First-principles data

optB86b-vdW on r2SCAN geometries predicts that magnesium diffusion by exchange with a vacancy in VN [P-6m2, #187] (occupying the V lattice site, associated with a missing V atom) (remark: not checked against measurements; a structure wasn't relaxed in its final electronic state) has an E<sub>b</sub>(solute–vacancy), with E<sub>b</sub> > 0 for attraction of 0.62 eV. ωB97M-V/C-PCM//B3LYP-D4 gives HF + Al(OH)<sub>2</sub>(OAlCl<sub>2</sub>(H<sub>2</sub>O))(H<sub>2</sub>O) → AlFCl<sub>2</sub>(H<sub>2</sub>O) + Al(OH)<sub>3</sub>(H<sub>2</sub>O) in aqueous solution (1 mol dm⁻³ in pure water, undissociated forms, no explicit solvent) (remark: checked against only a few measurements) a Δ<sub>r</sub>G(25 °C) of -0.4 kJ mol⁻¹. DD-r2SCAN gives Al on Si's site next to C on Si's site in beta-Si3N4 [P63/m] (net spin 2 μB at charge +1 and 1 μB at charge 0) (remark: the same atoms are lower as another defect; from an extrapolated curve; such barriers missed their lab check, and real ones can be far lower) a ΔE<sub>b</sub> for hole capture, q = 0 (classical, from potential energy curves along the configuration coordinate) of 0.02 eV and a Marcus barrier for hole capture in charge state 0 of 0.03 eV. r2SCAN predicts that silver diffusion by exchange with a vacancy in NbB<sub>2</sub> [P6/mmm, #191] (occupying the Nb lattice site, associated with a missing Nb atom) (remark: not checked against measurements; the ideal crystal is unstable in this method; an upper bound; activation energies built on it missed their lab check) has a migration barrier within the (001) plane of 5.46 eV, an E<sub>m</sub> (3D), upper bound of 7.98 eV and a highest saddle-point energy for solute jumps, relative to the most stable solute–vacancy pair of 0.33 eV. RPBE//rev-vdW-DF2 predicts that the reaction cyclo[CH(SiH)CHCHCHCH]* → cyclo[CH(Si)CHCHCHCH]* + H* on Si-terminated HfSi(210) (axes b < c < a) has a forward barrier E<sub>a</sub>,fwd, referenced to the adsorbed reactant of 0.65 eV. rev-vdW-DF2 predicts that the band of the symmetric O-H stretch of hydrogen-bonded OH2 bonded to La (one mode per cell) at the reacting site before the step La-O-H* + HfCl4 → La-O-HfCl3* + HCl (earlier: LaCp3 binds at O-H and loses Cp as CpH, then H2O replaces the grafted group's Cp with OH, releasing CpH (twice)) on α-cristobalite SiO2(101) with 4.9 single silanols per nm² (1.6 nm² cell) (remark: not checked against measurements; other bonds also changed, which the equation doesn't show) has an I<sub>IR</sub> per cell (E ⊥ surface) of 61 km/mol. LAK on r2SCAN geometries gives an In atom (bonded to 6 O at 2.12 to 2.26 Å) in a-In-Zn-O (cation ratio In:Zn = 5:1) (defect-free quenched configuration #7) (remark: such values missed their lab check, which had only other elements; a learned potential made the glass) a nuclear quadrupole interaction constant C_Q(¹¹⁵In) of -125 MHz. binary-encounter-Bethe (BEB) theory on G0W0 levels//ωB97X-D3(BJ) predicts that gaseous MoCl2(CO) (name: carbonyldichloromolybdenum) (remark: not checked against measurements; a ground state's spin is unsure) has a total ionization cross section at an incident electron energy of 70 eV of 15.4 Å², a total ionization cross section at an incident electron energy of 100 eV of 14.9 Å², a total ionization cross section at an incident electron energy of 200 eV of 11.8 Å², a total ionization cross section at an incident electron energy of 500 eV of 6.91 Å² and a total ionization cross section at an incident electron energy of 1000 eV of 4.19 Å². LAK on r2SCAN geometries gives InGaZnO<sub>4</sub> (R3m) doped with tin to 4.9×10²⁰ atoms/cm³ (4% of the zinc sites) (crystal with separate Ga and Zn layers, neutral dopants in a periodic supercell, undoped r2SCAN lattice parameters, without SOC) (remark: not checked against measurements) a spectral weight retained by the unfolded band at E<sub>F</sub> of 65 %, a proportion of the band's wavefunction weight on Sn sites at E = E<sub>F</sub> of 7.8 % and a band weight on replaced host atom (undoped, at FS) of 0.3 %. binary-encounter-Bethe (BEB) theory on G0W0 levels//ωB97X-D3(BJ) predicts that gaseous GeH3(SiH3) (name: (silyl)germane) (remark: not checked against measurements) has an electron energy at the peak of the ionisation cross section of 57 eV. HISS predicts that the (N<sub>C</sub>–N<sub>i</sub>) defect complex in 4H-SiC (hexagonal C site, spin moment 1 μB in charge state +1 and 0 μB in charge state 0, metastable in charge state +1) (remark: such barriers missed their lab check, and real ones can be far lower) has a ΔE<sub>b</sub> for hole capture, q = 0 (classical, from potential energy curves along the configuration coordinate) of 0.01 eV and a Marcus barrier for hole capture in charge state 0 of 0.01 eV. r2SCAN on r2SCAN+rVV10 geometries predicts that a free-standing (001) film of 6 cation layers cut from monoclinic (P21/c) Hf0.5Zr0.5O2 (Hf and Zr in alternate planes, 2×1 cell, bare, doped with 2 Sm for Hf and 1 O vacancy per 53 Å² cell, dopants in the outermost cation layer at the face with the lower vacuum level before doping) (remark: not checked against measurements) has an energy of solution of Sm from cubic bixbyite Sm<sub>2</sub>O<sub>3</sub>, releasing monoclinic HfO<sub>2</sub> of -0.306 eV per Sm and a vacuum-level shift on doping at the face where the level was initially higher minus that at the face where it was initially lower of 1.45 eV. r2SCAN+rVV10 predicts that the reaction O-H* + SiBr4 → O-SiBr3* + HBr (first ligand exchange) on hydroxylated monoclinic HfO<sub>2</sub> (-111) with terminal and bridging OH densities of 2.3 and 2.3 nm⁻² respectively (simulation cell of area 1.31 nm²) (remark: other bonds change too) has a position of the slab's highest filled level on the vacuum scale following the reaction and release of any volatile product of -6.78 eV, an E<sub>LUMO</sub> of the reacted slab vs. vacuum (any gas-phase product removed) of -2.17 eV and a change in slab dipole per cell along the outward normal from before to after the step, once any volatile product has left of 0.15 e Å. HSE06 on r2SCAN geometries predicts that an O atom (bonded to 2 In and 1 Ga; 2.73 Å from the defect) at an O vacancy with one H 2.3 Å away (charge -1; as H on metal; the missing O was bonded to 3 In; the metals nearest to the vacant site are In at 1.5 Å, In at 1.9 Å, In at 2.3 Å, In at 3.1 Å and In at 3.5 Å) in In-Ga-Zn oxide (amorphous, 10:1:1 metal atomic ratio) (remark: such values missed their lab check; a learned potential made the glass; it may ionize in a larger cell; metals trap two of the electrons, and in HSE06 such forms are almost never as stable as charge +1) has a ¹⁷O NMR quadrupolar coupling parameter C_Q of 4.20 MHz. RPBE//rev-vdW-DF2 predicts that the step NH<sub>3</sub>* + F* → NH<sub>2</sub>* + HF* on Rh(111) with a preadsorbed F coverage of 11.9 nm⁻² (A = 1.01 nm²) (remark: not checked against measurements; an adsorbed state may be short-lived; the layer rearranges into a higher form than its reference, and a lower one may exist) has a reaction energy at infinite separation of the adsorbed species of -0.13 eV. RPBE//rev-vdW-DF2 predicts that the reaction Ni(dmap)2* → Ni(dmap)* + dmap* on Al/Ni-terminated NiAl(110) precovered with 7.3 CH3 per nm² (1.64 nm² cell, dmap: 1-dimethylamino-2-propoxide) (remark: the clean surface was searched harder than the layer; only an estimate, as no saddle converged; it binds differently on the clean surface; DFT didn't follow the whole path; the clean surface's value is doubtful) has a ΔE<sub>TS</sub> relative to the clean surface (gas-phase reference for both) of 2.87 eV. HSE06 predicts that In on Sn's site next to N on O's site in rutile SnO2 [P42/mnm] (charge +3, spin 1/2, about C1 symmetry, nucleus: Sn with 6 O at 2.00 to 2.24 Å, 3.16 Å from the atom with the most spin) has a ∫(ρ↑ − ρ↓) dV over the atom's Voronoi cell of 0.011 electrons, a s contribution to the site's PAW-sphere spin magnetisation of 0.005 electrons, a PAW-sphere p spin population of the atom of 0.007 electrons and a N<sub>d</sub>↑ − N<sub>d</sub>↓ in the atom's PAW sphere of 0.005 electrons. ωB97X-D3(BJ) predicts that gaseous AsCl2(OiPr)⁻ (doublet, anion of: dichloro(isopropoxy)arsine) has a vibrational zero-point energy of 2.724 eV. r2SCAN+rVV10 gives the reaction La-O + NH3 → La-NH2 + H-O of one molecule with one La-O bond in vitreous La<sub>2</sub>Si<sub>2</sub>O<sub>7</sub> (at one 2.16 Å bond picked for a low transition state and for a low product, with the attacked La bonded to 6 O, and the leaving O to 3 La at angles of 127° and 138° to the bond, with the molecule beside it, before it reacts) (remark: a learned potential made the glass) a partial charge of the attacked lanthanum from Bader analysis of 2.18 e, an AIM charge on the departing oxygen atom of -1.31 e, an atoms-in-molecules (AIM) net charge of the molecule's nitrogen of -1.31 e and a Bader charge of the transferred hydrogen of 0.45 e. PBEsol on r2SCAN geometries gives an additional germanium atom in the amorphous TaC matrix (geometry-optimized from the largest cavities, site average) (remark: not checked against measurements; a learned potential made the glass; an estimate, as the glass settled further at some sites; the glass settled further at some sites) an E<sub>sol</sub> vs. bulk Ge of 0.40 eV. LC-ωPBE-D3(BJ)/SMD//B3LYP-D4 gives rupture of the Si–Ge linkage of Si(GeH<sub>3</sub>)(OH)<sub>2</sub>-GeH<sub>3</sub> (a molecular model of SiGe) on attack by HF together with HCl in water (3 more waters included explicitly, 1 mol dm⁻³ etchant with its components already associated, proceeds associatively) (remark: this method missed its lab check; ωB97M-V's barriers for Ge and SiGe are far above those from measured etch rates) a log10 of the Eyring rate constant per bond (s⁻¹) at 25 °C and 1 M preassociated etchant of -4.2. B3LYP-D4/C-PCM gives the intermediate formed during In–As scission of In(OH)<sub>2</sub>(H<sub>2</sub>O)-AsH<sub>2</sub> (InAs model cluster) by OH⁻ in water (4 further explicit waters, etchant at 1 mol/L, hydrolysis; at this point: with the bond broken and no new group other than water on the metal) an interatomic distance r(In-As) for the bond to the departing group of 4.595 Å. r2SCAN+rVV10 predicts that Ruddlesden-Popper-type Sr<sub>5</sub>Sn<sub>4</sub>O<sub>13</sub> (Cmc2_1, fully optimized at zero pressure, axes referred to the Ruddlesden-Popper aristotype, a ≤ b) (remark: not checked against measurements) has an average polar displacement of Sn along a of 0.002 Å, an average Sn polar off-centering along b of 0.002 Å, a c component of the average Sn polar displacement of 0.000 Å and a polarization estimated from nominal ionic charges of 1.4 μC/cm². RPBE ΔSCF on r2SCAN+rVV10 geometries predicts that a C atom (bonded to H, 2 C and Hf, and to Mo of the surface) of intact adsorbed HfCp(NMe2)3 on adsorbate-free Mo(110) (surface coverage 0.89 nm⁻²) (remark: not checked against measurements; partly dissociated, with a bond stretched by over 18%) has a core-level C 1s binding-energy shift (relative to C bonded to H, 2 C and Hf in gaseous HfCp(NMe2)3, after adding the adsorbate-free surface's work function) of -1.37 eV. harmonic transition-state theory on RPBE//rev-vdW-DF2 gives the reaction Al(CH2CHCH2)(N(CH3)2)* → Al(N(CH3)2)* + CH2CHCH2* on Al-terminated Ni2Al3(10-11) (remark: the barrier may be too low, as DFT didn't follow the whole path) a log10 k<sub>f</sub>(200 °C) in s⁻¹ of 3.7, a log10 k<sub>f</sub>(300 °C) in s⁻¹ of 5.5, a log10 k<sub>f</sub>(400 °C) in s⁻¹ of 6.7 and a base-10 logarithm of the per-site reverse rate constant in s⁻¹ at 300 °C and unit coverages of 6.3. PBE0-D3(BJ)//ωB97X-D3(BJ) predicts that the gas-phase ligand-exchange reaction Rh(CH<sub>2</sub>CHCH<sub>2</sub>)(CO)<sub>2</sub> + GeH<sub>4</sub> → RhH(CO)<sub>2</sub> + GeH<sub>3</sub>CH<sub>2</sub>CHCH<sub>2</sub> (remark: not checked against measurements) has a ΔH<sub>TS</sub> (298 K, singlet, step 2 of 2, vs. separated reactants) of 57.3 kJ mol⁻¹. LDA predicts that perovskite BaZrO3 with 1 Bi for Ba and 1 K for Ba in 8 formula units (lowest arrangement found, stress-free, space group Pm, pseudocubic axes a ≤ b ≤ c, single domain at 0 K and fixed strain) (remark: the same calculation in r2SCAN+rVV10 missed its lab check; the cell is polar, so this may be a frozen ferroelectric's response) has an orientationally averaged static dielectric constant of 41.6, a static ε<sub>r</sub> (E ∥ a) of 41.8, a static dielectric constant along b of 43.0 and a static ε<sub>r</sub> along c of 40.0. HSE06 on r2SCAN+rVV10 geometries predicts that AbC BaC-stacked SnSSe on ZrS<sub>2</sub>, with SnSSe ordered S-Sn-Se from the bottom (atomic planes listed from the bottom, A/B/C for anions, layers strained to share one in-plane unit cell) (remark: not checked against measurements) has a calculated E<sub>g</sub> of 1.58 eV. RPBE on r2SCAN geometries gives dissolved Zn in ZrSi2 [Cmcm] (rich limits set by the pure elements or spontaneous vacancies, ignoring other compounds) (remark: not checked against measurements) a Q<sub>int</sub> (equilibrium, Zr-rich, from the most stable site) of 4.23 eV and a Q<sub>int</sub> (equilibrium, Si-rich, from the most stable site) of 3.40 eV. r2SCAN predicts that an O atom (bonded to 2 In and 1 Zn; 3.54 Å from the defect) at interstitial H (charge -1; as a hydroxyl; nearest metals Zn at 2.4 Å, In at 2.8 Å, In at 2.9 Å, In at 3.0 Å and In at 3.1 Å) in amorphous In-Zn oxide (In:Zn = 2:1) (remark: such values missed their lab check; a learned potential made the glass; metals trap two of the electrons, and in HSE06 such forms are almost never as stable as charge +1) has a ¹⁷O NMR quadrupolar coupling parameter C_Q of -3.33 MHz and an EFG asymmetry parameter η of 0.63. rev-vdW-DF2 gives SiH3SiH2SiH2 adsorbed on Si-terminated CoSi2(111) precovered with 9.0 Cl per nm² (1.12 nm² cell) (remark: the surface itself rearranges; the layer rearranges into a higher form than its reference, and a lower one may exist; may include a further rebuilding of the surface) a closest Si(ads)–Co(surf) contact of 2.40 Å, a longest Si–H bond in the adsorbed species of 1.50 Å and a maximum Si–Si bond distance in the adsorbate of 2.37 Å. binary-encounter-Bethe (BEB) theory on G0W0 levels//ωB97X-D3(BJ) predicts that gaseous HfBr(NMe2) (name: bromo(dimethylamido)hafnium) (remark: not checked against measurements; the spin-orbit correction may lower a closed shell slightly too much) has a total ionization cross section at an incident electron energy of 8 eV of 0.646 Å², a total ionization cross section at an incident electron energy of 10 eV of 1.66 Å², a total ionization cross section at an incident electron energy of 12 eV of 3.13 Å², a total ionization cross section at an incident electron energy of 15 eV of 5.79 Å², a total ionization cross section at an incident electron energy of 20 eV of 9.91 Å² and a total ionization cross section at an incident electron energy of 30 eV of 15.0 Å².